Computed values

Mg4SSeTe2 in R3m / DFT (LDA) / electron effective mass m* 0.20 mₑ
Rb2TiBr2Cl4 in I4/mmm / r2SCAN+D3(BJ) (remark: doubtful) / electron effective mass m* 2.22 mₑ
Sc5InN6 in P2/m / hybrid DFT (HSE06) / electron effective mass m* 0.32 mₑ
Al4SnSiSe2 in I-4 / DFT (PBEsol) (remark: doubtful) / electron effective mass m* 0.34 mₑ